DFT results

r2SCAN on HSE06 geometries predicts that Mo on Ti's site in rutile TiO2 (P42/mnm) (charge -1, spin 3/2, about D2h symmetry) has a total spin-up minus spin-down population of the Mo atoms of 2.01 electrons, a total spin-up minus spin-down population of the O atoms of 0.35 electrons and a total spin-up minus spin-down population of the Ti atoms of 0.64 electrons.